Within LDA, MoS$_2$SeTe$_5$VW$_2$ (P1) (remark: doubtful: it includes the strain energy of another functional's geometry) is found to have an alloy formation enthalpy from the Cm parent compounds W$_2$Mo$_2$S$_2$Te$_5$Se and W$_2$V$_2$S$_2$Te$_5$Se of 2.699 meV per atom.